According to r2SCAN with HSE06 band edges, Cl on O's site in α-PbO2 in Pbcn (in equilibrium with the phases into which the crystal would decompose) (remark: further charges may be stable) has a defect formation energy at the valence band maximum (q = +1) of 0.23 eV.

According to r2SCAN + SOC, RhCrAs2 in Pmc21, orthorhombic has a magnetocrystalline anisotropy constant of 0.034 MJ/m³ and a MCA energy of 0.013 meV per magnetic atom.

According to DFT-r2SCAN, AlPt2TiLa in I-4m2, tetragonal has a principal component of the electric field gradient at the platinum site of 31.1 ×10²¹ V/m² and an asymmetry parameter of the electric field gradient at Pt of 0.39.

According to r2SCAN+U, AuNpP2O8 in P-1, triclinic has a principal component of the electric field gradient at the gold site of -33.7 ×10²¹ V/m², an asymmetry parameter of the electric field gradient at Au of 0.18, a magnitude of CQ(Au) of 446 MHz and a maximum gold nuclear quadrupole resonance (NQR) frequency of 224 MHz.

At the DFT-r2SCAN level, PdAu6Zn2 in C2/m shows an asymmetry parameter of the electric field gradient at Pd of 0.21.

According to DFT-HSE06, Ag_i in ZrAlO glass (atomic ratio Zr:Al:O = 18.2:18.2:63.6) (site-averaged) (remark: this method missed its lab check; a learned potential made the glass; only 3 of 6 sites gave a value; often inside a band) has a vertical defect level above Ev, charge state +1 to +2 of -0.46 eV and an EC − Et, vertical transition +1 → +2 of 5.65 eV.

According to r2SCAN+rVV10, Cmce CoGe2(110) on I-42d CuGaSe2(101) (remark: this method failed a lab check: work of separation) has an interfacial work of separation of 1.27 J m⁻².

According to r2SCAN with HSE06 band edges, In on Bi's site in Bi3InMo2O12 in C2/c (site 4e at 0 0.16 0.25, in the growth that favours it most) has a formation energy with the Fermi level at midgap of 1.08 eV.

At the DFT-r2SCAN level, Sc4Si2C in C2/m, monoclinic shows a principal component of the electric field gradient at the silicon site of 1.61 ×10²¹ V/m², an asymmetry parameter of the electric field gradient at Si of 0.22, a principal component of the electric field gradient at the carbon site of 0.99 ×10²¹ V/m² and an asymmetry parameter of the electric field gradient at C of 0.69.

According to r2SCAN + SOC, Pt9NiMn2 in P4/mmm, tetragonal has a magnetocrystalline anisotropy constant of -1.64 MJ/m³ and a MCA energy of -0.60 meV per magnetic atom.

At the HSE06 + SOC level, hole transport in SrP8N14 in Cmcm, orthorhombic shows a Seebeck coefficient (1e+18 cm⁻³ doping, 900 K) of 739 uV/K, a Seebeck coefficient (1e+19 cm⁻³ doping, 900 K) of 541 uV/K, a Seebeck coefficient (1e+20 cm⁻³ doping, 900 K) of 343 uV/K and a Seebeck coefficient (1e+21 cm⁻³ doping, 900 K) of 148 uV/K.

According to r2SCAN+U, Ag2FeSbO6 in P21/c has a principal component of the electric field gradient at the silver site of -12.0 ×10²¹ V/m², an asymmetry parameter of the electric field gradient at Ag of 0.38, a principal component of the electric field gradient at the iron site of 4.51 ×10²¹ V/m², an asymmetry parameter of the electric field gradient at Fe of 0.63, a principal component of the electric field gradient at the antimony site of 6.60 ×10²¹ V/m² and an asymmetry parameter of the electric field gradient at Sb of 0.85.